DFT results

* Cs2NaAlAs2 (space group Ibam), (100)-oriented surface: band alignment in G0W0 (on r2SCAN's bands) (remark: a learned potential puts a cut that couldn't be used 0.08 J/m² lower) G0W0 ionization potential 3.33 eV, electron affinity χ at the G_0W_0 level 0.80 eV
* SnSi2P3 (space group P4/m): HSE calculated energy gap 1.64 eV
* CaY4N4 (space group P2/m), dilute O solute: r²SCAN E_sol(O_N) -8.15 eV, heat of solution of oxygen on the nitrogen sublattice at the solubility limit -1.21 eV, relaxation volume of O on the N site -4.3 Å^3
* CuI (space group Cmcm): HSE06+D3 calculated E_g (direct) 2.97 eV, bandgap calculated with spin–orbit coupling (SOC) 2.80 eV, calculated density 5.79 g cm⁻³, energy relative to competing phases 56 meV atom⁻¹; vs experiment: CuI (F-43m): band gap = 2.9 eV (298 K, direct); CuI (marshite, F-43m): density = 5.67 g/cm³; CuI (γ, zincblende, F-43m): band gap = 3.12 eV (0 K, direct)
* NaBiTe2 (space group R-3m): r2SCAN+rVV10 compression modulus 32 GPa
* Cu5Hg2BeGe2Te10 (space group I-42m): r²SCAN V/N 27.7 Å^3/atom
* CdSi2As3I (space group Ama2): r2SCAN+rVV10 V/N 24.3 Å^3/atom
* In4Al2S9 (space group Cmc2_1), (010)-oriented surface, against: water: band alignment (HSE06, as a correction to r2SCAN+rVV10) band-edge margin for hydrogen production at pH 7 with the HSE06 hybrid functional -0.59 eV, E(O₂/H₂O) − E_V (HSE06, pH 7) 2.02 eV, lower of the HSE06 driving forces for hydrogen and oxygen evolution at pH 7 -0.59 eV